First-principles data

## LiPtBi2 [P-3m1]
r2SCAN meta-GGA results
resistivity ρ at 300 K: 16.4 uOhm cm

## Li2PtH2 [I4/mmm]
DFT (PBEsol) results
resistivity ρ at 300 K: 6.0 uOhm cm